N migration along the fcc Rh Σ11 (113)[1-10] symmetric tilt GB by r2SCAN (remark: this method missed its lab check) → segregation energy from its most stable site in bulk Rh (negative if bound) -0.52 eV